Computed values

Compound & Space group & System & Method & Lattice constant a [Å] & Lattice constant c [Å] & Density [g/cm³] & Mean distance to the nearest neighbour [Å] & Shortest distance from Ga to its first shell of neighbours [Å] & Longest distance from Ga to its first shell of neighbours [Å] \\
\hline
Ga₂AlN₂P & P3m1 & +2% biaxial strain parallel to (11-20) & r2SCAN & 3.403 & 8.625 & 4.398 & 2.035 & 1.978 & 2.062 \\